Within SCAN, rhombohedral CdAl4As4S (R3m) is found to have an average electron effective mass of 0.34 m0. tetragonal Cu2ScGaS4 (I-4) was studied in LDA, where its average electron effective mass equals 0.74 m0. tetragonal CsRbH2Br4 (I422) was studied in PBEsol, where its average electron effective mass equals 0.35 m0. rhombohedral Rb2AuCl (R-3m) was studied in r2SCAN, where its average electron effective mass equals 0.45 m0.